compound & symmetry & system & theory & remark & result & measured \\
\hline
Co1 O1 & P4$_2$/mmc, #131 & - & GGA-PBEsol & - & calculated density 6.776 g/cm^3; nearest-neighbor distance averaged over all atoms 1.854 Å; lattice parameter a 2.672 Å; c 5.144 Å; ⟨d⟩ from the Co site to its 4 NNs 1.854 Å & Co1 O1 (Fm-3m): density = 6.46 g/cm³ \\
ZrSn2S5Se & P3m1 & +1.6% biaxial strain in the (0001) plane, other dimensions held & PET-OMat-S+D3(BJ) (machine-learned potential) & without LO-TO splitting & maximum zone-center phonon frequency (no LO-TO splitting) 337 cm-1 & - \\
S1 Te2 Zn3 & P$\bar{3}$m1, #164 & - & PET-OMAD-S (machine-learned potential) & - & lowest optical phonon frequency at Γ (imaginary shown as negative) -56.72 cm-1 & - \\
Ce2 O2 Se1 & P$\bar{3}$m1, #164 & on the lattice of Ce2O2S & GGA-PBEsol & - & nearest-neighbor distance averaged over all atoms 2.424 Å; ⟨d⟩ from the Se site to its 6 NNs 2.951 Å & - \\